Computed values

DFT-HSE06 run on Cu3I2Cl [Imm2] finished: calculated Eg^dir = 2.47 eV
DFT-r2SCAN run on CaZrN2 [R-3m] finished: electron density-of-states effective mass = 0.86 m0, electron effective mass in the lightest direction = 0.31 m0, effective electron mass mn* in the direction of largest mass = 0.32 m0, CB to CB+1 separation ΔE at the CBM k-point = 4.57 eV, density of states effective mass of holes mdh = 0.89 m0, hole effective mass in the lightest direction = 0.43 m0
DFT-HSE06 run on cubic sodium beryllium iodide Na2BeI4 [Fd-3m] finished: calculated Eg^dir = 3.99 eV, calculated band gap including spin-orbit coupling = 3.62 eV
DFT-r2SCAN run on Ti2VAu [P42/mmc], wavelength: 633, thickness: 10 finished: chroma C* = 7, α_sol (flat surface) = 33 %, visible light transmittance of a film 10 nm thick = 18 %, bandwidth of hyperbolic dispersion = 0.00 eV, polarization contrast in reflectance at 633 nm = 9 points, mean absorption cross section per unit volume of a small sphere in water at wavelengths from 400 to 700 nm = 14.7 μm² per μm³